MeCp adlayer on the Ir(211) surface, cell cross-section 1.82 nm^2; r²SCAN+rVV10//rev-vdW-DF2 (remark: not checked against measurements); E_f per adsorbate at 0.5 nm⁻² (average, referenced to CH4(g) and H2(g)): 3.98 eV; E_f per adsorbate at 1.1 nm⁻² (average, referenced to CH4(g) and H2(g)): 4.02 eV; E_f per adsorbate at 1.6 nm⁻² (average, referenced to CH4(g) and H2(g)): 4.16 eV; E_f per adsorbate at 2.2 nm⁻² (average, referenced to CH4(g) and H2(g)): 4.26 eV; E_f per adsorbate at 2.7 nm⁻² (average, referenced to CH4(g) and H2(g)): 4.69 eV; E_f per adsorbate at 3.3 nm⁻² (average, referenced to CH4(g) and H2(g)): 5.13 eV
glassy InGaZnO4, O atom (of a hydroxyl; neighbours In at 2.24 Å (which has 5 O), In at 2.28 Å (6 O), In at 2.40 Å (5 O); H at 0.973 Å; 0.97 Å from the defect) at interstitial H (charge -1; as a hydroxyl; nearest metals Zn at 2.4 Å, Zn at 2.6 Å, In at 2.8 Å, In at 2.8 Å and In at 2.9 Å); r²SCAN (remark: such values missed their lab check; a learned potential made the glass; it may ionize in a larger cell; metals trap two of the electrons, and in HSE06 such forms are almost never as stable as charge +1); ¹⁷O QCC (C_Q): -6.15 MHz; η_Q: 0.36
freestanding ZrO2 membrane with (-111) faces and 8 cation layers, derived from the monoclinic P21/c polymorph, O → 2 F substitution, 4 per 44 Å² on each side; r²SCAN+rVV10 (remark: not checked against measurements); average surface M–O_3c bond length: 2.07 angstrom; average Bader charge of 3-fold coordinated surface O: -1.26 e; average surface M–O_4c bond length: 2.21 angstrom; average Bader charge of 4-fold coordinated surface O: -1.33 e
bare Ru(0001) surface, reaction [C6H13S]* + RuO4 → [C6H13S]ORuO3* at a full inhibitor layer of hexanethiol (bound by HexSH → C6H13S* + ½ H2; 5.7 per nm²), 10 Pa gas pressure, 1.57 nm² cell; transition-state theory on rev-vdW-DF2//r²SCAN+rVV10 (remark: not checked against measurements; each molecule is taken to wait as the bound ion; from a constrained structure, not a true saddle; the adsorbed precursor is ionized, so this holds only at about one per cell; the top may be a constrained point on the way into the layer; with estimated vibrations); lg(r_net / s⁻¹) per site, competing pathways excluded, T = 150 °C: -1.3; lg(r_net / s⁻¹) per site, competing pathways excluded, T = 250 °C: -1.2; lg(r_net / s⁻¹) per site, competing pathways excluded, T = 350 °C: -2.8
gaseous GeH2(vinyl)⁺, singlet, cation of: dihydrido(vinyl)germanium; ωB97X-D3(BJ); zero-point vibrational energy: 1.580 eV; minimum harmonic frequency ω_min: 224 cm^-1; highest harmonic frequency: 3251 cm^-1
one H2 molecule on free-standing graphene with a single C vacancy; rev-vdW-DF2 on r²SCAN+rVV10 geometries (remark: r2SCAN+rVV10 missed its lab check on the few such cases measured; the molecule can also react with the sheet); physisorption binding energy E_b (negative for a bound state): -0.055 eV
bare monoclinic HfO2(-111), F atom (bonded to C; one of 6 alike) of intact adsorbed octafluorocyclobutane, coverage 0.76 per nm²; PBEsol ΔSCF on r²SCAN+rVV10 geometries (remark: its lab check passed, but had no case like this); F 1s binding energy (referenced to the vacuum level of the adsorbate-free surface, calibrated to one measured line): 694.35 eV
two-step (AB) thermal ALD of Mo on single-crystal Mo(110), A = MoBr4, B = CH3OH, doses: 10 Pa for 2 s then 100 Pa for 10 s, with 5 s purges; a mean-field microkinetic model on optB88-vdW//rev-vdW-DF2 (worse than guessing on published processes) (remark: this model missed its lab check; no growth of Mo; that may be false, as this functional puts deposition too far uphill); net Mo GPC at 200 °C: 0.00 atoms/nm²; net Mo GPC at 300 °C: 0.00 atoms/nm²
dehydrated amorphous SiO2 surface exposing strained silicon atoms and bearing 1.4 free OH groups per square nanometer, N atom (bonded to H and 2 C, and to Si of the surface) of intact adsorbed HNMe2, at a coverage of 0.69/nm²; PBEsol ΔSCF on r²SCAN+rVV10 geometries (remark: not checked against measurements; one small patch, and a learned potential made the glass; the surface is metastable, as it has a lower form); core-level N 1s binding-energy shift (relative to N bonded to H and 2 C in gaseous HNMe2): 2.54 eV
Si(111) with top-site H termination (one H per top Si atom) and 2.6 Cl per nm² substituted for H, reaction H(surface) + 1/2 Cl2(g) → Cl(surface) + 1/2 H2(g), 1.15 nm^2 surface supercell; rev-vdW-DF2//r²SCAN+rVV10 (remark: r2SCAN+rVV10 missed its lab check on metals); mean reaction energy between zero coverage and this coverage: -1.74 eV
wurtzite GaN with Lu on 8.33% of the cation sites, (0001) film at +3% biaxial strain, one quasi-random Ga44Lu4N48 cell, uniform polarization reversal through the layered hexagonal structure; HSE06 on r²SCAN+rVV10 geometries (remark: not checked against measurements); ferroelectric switching barrier: 386.2 meV per formula unit
Ge in Fd-3m, cubic, zirconium at a substitutional germanium site at the extrinsic stacking fault on the (111) plane, in the q = 0 charge state; r²SCAN (VASP); relaxation volume at a bulk-like site far from the fault plane: 5.4 Å^3
the reaction Al(CH3)3Cl* + NiCl* → Al(CH3)2Cl* + Ni(CH3)Cl* on Al/Ni-terminated NiAl(110); harmonic transition-state theory on r²SCAN+rVV10//rev-vdW-DF2 (remark: the same calculation in rev-vdW-DF2 missed its lab check on barriers; the path may rise further; only an estimate, as no saddle converged); log10 of the forward rate coefficient in s⁻¹ per surface site at 200 °C, for unit coverages of the reactants: 9.7; log10 of the forward rate coefficient in s⁻¹ per surface site at 300 °C, for unit coverages of the reactants: 10.3; log10 of the forward rate coefficient in s⁻¹ per surface site at 400 °C, for unit coverages of the reactants: 10.7; log₁₀(k_−1/s⁻¹), reverse step, per site with θ = 1 for each reacting adsorbate, T = 300 °C: 1.0
Al in Fm-3m, cubic, exchange of a solute Zr atom with a neighboring Al vacancy, d = 2.83 Å, Δ(x, y, z) = (0, 0.5, 0.5) in fractional coordinates; PBEsol + a wind-force scattering model (remark: the same calculation in r2SCAN missed its lab check); electron-wind coefficient K = Z*_wind ρ for current along the jump (negative for a push along the electron flow): -732 μΩ-cm
clean NiSi(010) slab (Miller indices referred to the Pnma cell with b shortest), C atom (bonded to 3 H and Al, and to Ni of the surface) of intact adsorbed AlMe2Cl, at a coverage of 0.89/nm²; PBEsol ΔSCF on r²SCAN+rVV10 geometries (remark: not checked against measurements; the thin slab distorts; the surface is metastable, as it has a lower form; at best metastable, as a reacted form is lower); ΔE_B(C 1s) relative to C bound to 3 H and Al in gaseous Me2AlCl, after adding the work function Φ of the adsorbate-free surface: -1.58 eV
exchange reaction SiH(CH3)3(g) + BH3(g) → SiH2(CH3)2(g) + BH2CH3(g); ωB97M-V//ωB97X-D3(BJ) (remark: not checked against measurements); enthalpy change of the reaction at 298 K: -10.7 kJ mol⁻¹; reaction Gibbs free energy (T = 100 °C, p = 1 bar): -20.2 kJ mol⁻¹; reaction Gibbs free energy (T = 200 °C, p = 1 bar): -22.6 kJ mol⁻¹; reaction Gibbs free energy (T = 300 °C, p = 1 bar): -25.0 kJ mol⁻¹; reaction Gibbs free energy (T = 400 °C, p = 1 bar): -27.3 kJ mol⁻¹
perovskite SrTiO3 with 3 Ba for Sr in 4 formula units, lowest arrangement found, (001) film at 0% biaxial strain, space group Pm, pseudocubic axes a ≤ b; r²SCAN+rVV10 (remark: this method missed its lab check; for one orientation of the dopants; the cell is polar, so this may be a frozen ferroelectric's response; r2SCAN+rVV10 missed a lab check of how strain shifts anatase's soft mode; omits the quantum motion that keeps real SrTiO3 non-polar); soft-mode frequency (E ∥ a): 167 cm^-1; soft-mode frequency along the b axis: 167 cm^-1; soft-mode wavenumber along c: 169 cm^-1; soft-mode fraction of the ionic dielectric constant along a: 0.25; ratio of the soft-mode dielectric strength to the ionic permittivity along b: 0.25; soft-mode fraction of the ionic dielectric constant along c: 0.35
gaseous WF, name: tungsten monofluoride; r²SCAN-D4//ωB97X-D3(BJ) (remark: not checked against measurements); vertical EA: 0.98 eV; adiabatic electron affinity: 0.97 eV; vertical detachment energy of the anion: 1.03 eV
anatase TiO2, iron substitutional on titanium (Fe_{Ti}), -1 charge state, electron spin 5/2, approximately tetragonal (D_2d) center; DD-PBE0 on HSE06 geometries; spin population summed over all Fe atoms: 4.20 electrons; spin population summed over all O atoms: 0.67 electrons; spin population summed over all Ti atoms: 0.13 electrons
the reaction CH2CHC* → CHCHC* + H* on Mo/Si-terminated tetragonal MoSi2(110); rev-vdW-DF2 (remark: not checked against measurements); ΔE_r (each adsorbed species calculated separately): 0.08 eV
CuInP2S6-type monolayer of CuInP2S6 in its polar form, the polar form is taken with its dipole pointing up, doped by two symmetric gates, carriers at 300 K, atoms held fixed; DFT-LDA (remark: not checked against measurements; rough if the carriers fill a light pocket); Fermi level (VBM set to zero) when doped with 10×10¹³ holes per square centimetre: -97 meV; Fermi level (VBM set to zero) when doped with 3×10¹³ holes per square centimetre: -42 meV; Fermi level (VBM set to zero) when doped with 1×10¹³ holes per square centimetre: -2 meV; Fermi energy measured from the conduction band edge at a sheet electron density of 1×10¹³ cm⁻²: 84 meV; Fermi energy measured from the conduction band edge at a sheet electron density of 3×10¹³ cm⁻²: 226 meV
beta-Si3N4, chromium substitutional on silicon (Cr_{Si}), charge -1, spin 3/2, about Cs symmetry, nucleus: Si with 4 N at 1.68 to 1.74 Å, 3.1 Å from the atom with the most spin; HSE (remark: the isotropic part lacks core polarization); ²⁹Si a_iso: -4.67 MHz; axial component b of the ²⁹Si hyperfine tensor (A∥ = a + 2b): -0.60 MHz
intermetallic Mg5Ga2 in Ibam, orthorhombic, crystal structure from r2SCAN, cell edges c, a, b in order of increasing length; LAK; ρ₀λ product along a (constant mean free path approximation): 15.5 ×10⁻¹⁶ Ω m²; ρλ along the b axis at constant λ: 14.3 ×10⁻¹⁶ Ω m²; ρ₀λ product along c (constant mean free path approximation): 15.1 ×10⁻¹⁶ Ω m²; resistivity scaling figure of merit ρλ (constant-λ approximation, from orientation-averaged σ): 15.0 ×10⁻¹⁶ Ω m²
YRuB2 in Pnma, r2SCAN structure, axes b < a < c; r²SCAN + Boltzmann transport with a constant mean free path (remark: this method missed its lab check); apparent carrier concentration from the magnitude of the mean Hall coefficient at 295 K: 1.46 ×10²² cm⁻³; μ_H(295 K) per nm of mean free path: 2.01 cm² V⁻¹ s⁻¹